DFT results

rev-vdW-DF2 gives the ScSi(010) slab with one Sn atom substituted at the Si site 2.1 Å below its Sc-terminated surface (lattice parameters c < a < b) (remark: this method missed its lab check on pure metals; reference state: run without spin, though it may be magnetic) a segregation energy relative to the equivalent site 5.4 Å below the surface (negative if this site is favored) of -0.07 eV.
r²SCAN+rVV10 on rescaled rev-vdW-DF2 geometries predicts that the Co/Si-terminated (110) face of CoSi2 with one titanium atom substituted at a top-layer cobalt site (remark: the same calculation in rev-vdW-DF2 missed its lab check on pure metals; reference state: metastable, as the impurity lies lower away from the site) has a segregation energy relative to the equivalent site 3.8 Å below the surface (negative if this site is favored) of -1.87 eV.
r²SCAN+rVV10 on rescaled rev-vdW-DF2 geometries gives the Al-terminated NiAl(100) slab with one Mo atom substituted for Al in its uppermost atomic plane (remark: the same calculation in rev-vdW-DF2 missed its lab check on pure metals) a segregation energy relative to the equivalent site 5.7 Å below the surface (negative if this site is favored) of -0.41 eV.